Computed values

compound & case & theory & remark & result \\
\hline
near-interface oxygen vacancy in a-Al2O3/a-InGaZn4O7 & in the amorphous Al2O3, 0.2 Å away from interface 1 & TASK & one site in one model; a metastable level in HSE06; a nearby site is lower; a lower state of another sort isn't counted; the same calculation in HSE06 missed its lab check & transition level above valence band of amorphous InGaZn4O7 (+1/0) 1.26 eV \\
V_O–S complex near the a-HfO2/a-InGaZn4O7 interface & in the amorphous InGaZn4O7, 0.6 Å away from interface 1 & HISS & one site in one model; the glass itself may hold the carrier; includes a wider rearrangement of the stack; the same calculation in HSE06 missed its lab check & transition level above valence band of amorphous InGaZn4O7 (+4/0) 2.55 eV; transition level above valence band of amorphous InGaZn4O7 (+2/0) 2.54 eV \\